Computed values

Cs4BaF6 (space group R-3c) by DFT-r2SCAN => calculated bandgap 6.3 eV
Sc4Pt2Al (space group R-3m, No. 166) by DFT-r2SCAN => calculated bandgap 0.0 eV